DFT results

According to r2SCAN, KInP2S6 (space group Imm2) has a mean distance from K to its 13 nearest neighbours of 3.612 Å.